DFT results

## ReHfTe$_4$ (No. 156)
rev-vdW-DF2 results
enthalpy of formation: -0.22 eV atom⁻¹

## CuZnAlP$_2$ (No. 47)
PBE+D3(BJ) results
lowest zone-center optical phonon frequency (negative if imaginary): -119.6 cm^-1

## BaSrMn$_2$O$_6$ (No. 187), ferromagnetically ordered
PBEsol results
net magnetic moment μ: 0.60 μB per atom

## Ca$_2$CuO$_3$ (No. 71)
PBEsol results
enthalpy of formation: -2.27 eV atom⁻¹

## MgCr$_6$Al$_2$GaAs$_3$ (No. 187), +0.5% biaxial strain parallel to (0001)
PBE results
relative change in the (0001) interplanar spacing: -0.203 %

## Al$_3$P$_2$As (No. 156)
PBE+D3 results
hole effective mass m$_h$* harmonically averaged over directions: 0.315 m_0

## Ru$_4$Pd (No. 164)
PET-OMat-S (machine-learned potential) results
C$_{44}$: 93.31 GPa
Hill-averaged Poisson ratio: 0.288
aggregate compressional wave velocity V$_P$: 5.973 km/s
polycrystalline shear wave velocity: 3.261 km/s
Debye temperature Θ$_D$ from the average sound velocity: 448.6 K

## tetragonal BaTiO$_3$, -3.6% (001) biaxial strain, out-of-plane dimension fixed
HSE03 results
computed direct gap E$_g$,dir: 3.771 eV
experimental value: unstrained BaTiO3 (tetragonal, P4mm): smallest direct gap 3.05 eV (single crystal, 298 K, from k^2 extrapolation, optical absorption edge)

## half-Heusler TiNiSi
PBE results
remark: doubtful
static relative permittivity: 28.1

## ScGe$_2$SbTe$_5$ (No. 156), +2.4% biaxial strain parallel to (0001)
rev-vdW-DF2 results
relative change in the (0001) interplanar spacing: -1.948 %

## CaCuP (P63/mmc), +3% uniaxial strain along [0001], other dimensions held
rev-vdW-DF2 results
DOS within ~0.2 eV of E$_F$: 0.184 states/eV per atom

## CaH$_2$O$_2$, sheet
r2SCAN results
remark: without LO-TO splitting
ω$_{max}$(Γ): 3878 cm^-1

## Sc$_2$CO (No. 166), +0.8% biaxial strain parallel to (0001)
r2SCAN results
average volume per atom: 12.2 A^3/atom

## W$_3$CrO$_{12}$ (No. 8), at 5 GPa
r2SCAN results
average volume per atom: 13.3 A^3/atom

## Sr$_4$IBr$_7$ (No. 8)
PBE results
remark: doubtful: it includes the strain energy of another functional's geometry
enthalpy of formation: -2.18 eV atom⁻¹

## TaNbO5 (Pm), +1% uniaxial strain along [100]
HSE06@PBE results
computed energy band gap: 3.71 eV